{"formula": "SnWO5", "sg": "I4mm", "xc": "LDA", "calculated electronic band gap [eV]": 2.09}